Calculations on substitutional Ta on the Ni site in amorphous Ni55W45 (averaged over the different sites) with PBEsol on r2SCAN geometries (remark: the same calculation in r2SCAN missed its lab check; a learned potential made the glass; only 1 site gave a value; sites were chosen for an easy hop of the host's atom) yield an activation energy of the vacancy hop relative to that of Ni itself (difference in barriers minus vacancy binding) of -0.79 eV.